Calculations on the (111) surface plane of Ta4FeGa (space group P4/mcc) with r²SCAN yield a surface formation energy of 2.73 J/m^2.
Calculations on the (110) surface plane of CaGdPt4 (space group F-43m) with r²SCAN yield a surface formation energy of 1.49 J/m^2.
Calculations on the (102) surface plane of LaBiTe (space group Pnma) with r²SCAN+rVV10 (remark: may be polar) yield a surface formation energy of 0.69 J/m^2.
Calculations on the (110) surface plane of Ba2Sr2CaTi5O15 (space group Pm) with r²SCAN yield a surface formation energy of 1.15 J/m^2.
Calculations on the (001) surface plane of TmMoO4Cl (space group C2/m) with r²SCAN yield a surface formation energy of 0.34 J/m^2.
Calculations on the (10-14) surface plane of CrMoF6 (space group R-3) with r²SCAN+U yield a surface formation energy of 1.28 J/m^2.
Calculations on the (110) surface plane of NiZnSb (space group F-43m) (spin-paired calculation) with PBEsol yield a surface formation energy of 1.11 J/m^2.
Calculations on the (023) surface plane of Ti4ZnN2 (space group Cmcm) with r²SCAN yield a surface formation energy of 2.17 J/m^2.
With r²SCAN, we obtain for the (100) surface plane of Ca2LaGeN (space group P4/mmm) a surface formation energy of 0.96 J/m^2.
Calculations on the (100) surface of BaNb5O8 (space group P4/m) with r²SCAN yield a surface formation energy of 1.07 J/m^2.
With r²SCAN, we obtain for the (100) surface plane of FeSi-type TcSi a surface formation energy of 2.54 J/m^2.
With r²SCAN, we obtain for the (312) surface plane of Hf4NiAs (space group I422) (spin-paired calculation) a surface formation energy of 2.01 J/m^2.
Calculations on the (112) surface plane of SrAu2Al2 (space group P4/nmm) with r²SCAN yield a surface formation energy of 0.92 J/m^2.
With r²SCAN, we obtain for the (001) surface plane of Sr2Cu2In (space group Immm) a surface formation energy of 0.66 J/m^2.
With r²SCAN, we obtain for the (71-1) surface plane of HfZr4O (space group C2/c) a surface formation energy of 1.98 J/m^2.
With r²SCAN, we obtain for the (10-11) surface plane of nine-layer rhombohedral BaRuO3 a surface formation energy of 0.84 J/m^2.
With r²SCAN, we obtain for the (31-1) surface plane of Y2Zr2N3 (space group C2/m) a surface formation energy of 1.30 J/m^2.
With r²SCAN, we obtain for the (001) surface plane of Y2SbTe (space group P4/mmm) a surface formation energy of 0.52 J/m^2.
With r²SCAN, we obtain for the (111) surface plane of Mn4RuAl5 (space group Pmmm) a surface formation energy of 1.79 J/m^2.
With r²SCAN, we obtain for the (20-1) surface of MnFeSi2 (space group P21) a surface formation energy of 1.98 J/m^2.
With r²SCAN, we obtain for the (101) surface of Tb2Mg3Ni2 (space group Cmmm) (no spin) a surface formation energy of 1.00 J/m^2.
Calculations on the (10-11) surface plane of Ba3CrS5 (space group P6_3/mcm) with r²SCAN (remark: perhaps lowered by a distortion) yield a surface formation energy of 0.51 J/m^2.
With r²SCAN, we obtain for the (10-1) surface plane of Rb2TeF7 (space group C2/c) (remark: perhaps lowered by a distortion) a surface formation energy of 0.12 J/m^2.
Calculations on the (10-13) surface plane of SrTl2 (space group P6_3/mmc) with r²SCAN+rVV10 yield a surface formation energy of 0.74 J/m^2.
With r²SCAN, we obtain for the (103) surface plane of ordered FeGe0.5Si0.5 (space group P4/mmm) (spin-paired calculation) a surface formation energy of 1.61 J/m^2.
Calculations on the (112) surface of LuPdGa2 (space group Cmcm) with r²SCAN+rVV10 yield a surface formation energy of 1.62 J/m^2.
Calculations on the (10-17) surface plane of Mg2InSbO6 (space group R3) with r²SCAN (remark: may be polar) yield a surface formation energy of 1.62 J/m^2.
With r²SCAN+U+rVV10, we obtain for the (110) surface plane of orthorhombic La2TiO5 a surface formation energy of 0.96 J/m^2.
With r²SCAN, we obtain for the (021) surface plane of Th3Mn (space group Cmcm) a surface formation energy of 1.23 J/m^2.
Calculations on the (211) surface plane of MnIr8 (space group I4/mmm) with r²SCAN yield a surface formation energy of 2.80 J/m^2.
With r²SCAN, we obtain for the (11-2) surface plane of LaYO2(O2) (space group P2_1/m) a surface formation energy of 0.93 J/m^2.
With r²SCAN, we obtain for the (001) surface of SrCaGe (space group Pnma) a surface formation energy of 0.69 J/m^2.